{"formula": "Mg4Ag5PdSn2", "sg": "Cm, #8", "xc": "DFT (PBEsol)", "volume [Å³ per atom]": 18.0}
{"formula": "TaPd", "sg": "P4/nmm, #129", "case": "(001) in-plane biaxial strain of +1.5%", "xc": "HISS", "volume [Å³ per atom]": 16.5}
{"formula": "TiNbN", "sg": "P4/nmm, #129", "xc": "optB86b-vdW", "volume [Å³ per atom]": 12.7}
{"formula": "NaRhTe2", "sg": "R-3m", "xc": "TM", "volume [Å³ per atom]": 24.6}